Fe$_2$O(PO$_4$) [C2/c, monoclinic] was studied in Boltzmann equation in r2SCAN+U (remark: without scattering by spins), where its ratio of the lattice thermal conductivity in r2SCAN+U at 300 K in the best direction to that in the worst equals 1.5, its lattice thermal conductivity in r2SCAN+U at 300 K in the worst direction equals 3.37 W/(m K) and its mean lattice thermal conductivity at 300 K by the Boltzmann equation in r2SCAN+U equals 4.28 W/(m K). Within Boltzmann equation in r2SCAN+U, GeVO$_4$ [I4$_1$md, tetragonal] (remark: without scattering by spins) is found to have a ratio of the lattice thermal conductivity in r2SCAN+U at 300 K in the best direction to that in the worst of 1.3, a lattice thermal conductivity in r2SCAN+U at 300 K in the worst direction of 17.19 W/(m K) and a mean lattice thermal conductivity at 300 K by the Boltzmann equation in r2SCAN+U of 18.82 W/(m K). Zn2NiSeO6 [C2/c] was studied in Boltzmann equation in r2SCAN+U (remark: without scattering by spins), where its ratio of the lattice thermal conductivity in r2SCAN+U at 300 K in the best direction to that in the worst equals 1.5, its lattice thermal conductivity in r2SCAN+U at 300 K in the worst direction equals 8.82 W/(m K) and its mean lattice thermal conductivity at 300 K by the Boltzmann equation in r2SCAN+U equals 11.41 W/(m K). KCoMn2O6 [Cmcm] was studied in Boltzmann equation in r2SCAN+U (remark: without scattering by spins), where its ratio of the lattice thermal conductivity in r2SCAN+U at 300 K in the best direction to that in the worst equals 18.8, its lattice thermal conductivity in r2SCAN+U at 300 K in the worst direction equals 1.74 W/(m K) and its mean lattice thermal conductivity at 300 K by the Boltzmann equation in r2SCAN+U equals 20.92 W/(m K). Within Boltzmann equation in r2SCAN+U, Ni5O8 [R-3m] (remark: without scattering by spins) is found to have a ratio of the lattice thermal conductivity in r2SCAN+U at 300 K in the best direction to that in the worst of 3, a lattice thermal conductivity in r2SCAN+U at 300 K in the worst direction of 12.83 W/(m K) and a mean lattice thermal conductivity at 300 K by the Boltzmann equation in r2SCAN+U of 30.02 W/(m K). Within Boltzmann equation in r2SCAN+U, Rh2O3(II)-type Fe$_2$O$_3$ (remark: without scattering by spins) is found to have a ratio of the lattice thermal conductivity in r2SCAN+U at 300 K in the best direction to that in the worst of 1.1, a lattice thermal conductivity in r2SCAN+U at 300 K in the worst direction of 8.40 W/(m K) and a mean lattice thermal conductivity at 300 K by the Boltzmann equation in r2SCAN+U of 8.73 W/(m K). Measurements on Fe2O3 (haematite, R-3c) find a thermal conductivity of 11.3 W/(m K) (polycrystal, 298 K).